* Zn on Hf's site near the interface of amorphous HfO2 on amorphous In3GaZn2O8, 1.7 Å into the amorphous HfO2 from interface 2, at a site bonded to 6 O: DFT (r2SCAN) (remark: one site in one model; involves a charge at which the stack's own anions bond to each other; not converged with the cell's size; the same calculation in HSE06 missed its lab check) 0/-2 CTL referenced to the VBM of amorphous In$_{3}$GaZn$_{2}$O$_{8}$ 0.72 eV
* N_O point defect close to the interface of amorphous Al$_{2}$O$_{3}$ on amorphous In$_{3}$GaZn$_{2}$O$_{8}$, d$_{int}$ = 0.1 Å (in a-In$_{3}$GaZn$_{2}$O$_{8}$, from interface #1): HISS (remark: one site in one model; a metastable level in HSE06; the glass itself may hold the carrier; the same calculation in HSE06 missed its lab check) 0/-1 CTL referenced to the VBM of amorphous In$_{3}$GaZn$_{2}$O$_{8}$ 2.32 eV